{"compound": "β-Si3N4(0001) with 6.0 NH2 and 6.0 NH per nm²", "system": "band of the N-H stretch of weakly hydrogen-bonded NH bonded to two Si (one mode per cell) at the reacting site before the step N-H* + N-HfCl3* → (N)2HfCl2* + HCl (earlier: HfCl4 binds at N-H and loses Cl as HCl), 1.5 nm² cell", "method": "r2SCAN+rVV10", "remark": "not checked against measurements", "infrared intensity (per cell, field normal to the surface) [km/mol]": 13}
{"compound": "Ni adatom formation via Ni(CH3N(CH2)CH2CH2N(CH3)CH3)* → Ni* + CH3N(CH2)CH2CH2N(CH3)CH3* on the Al-terminated (10-11) face of Ni2Al3", "method": "optB88-vdW//rev-vdW-DF2", "remark": "the same calculation in rev-vdW-DF2 missed its lab check; the surface itself rearranges", "activation barrier from the adsorbed reactant [eV]": 1.13}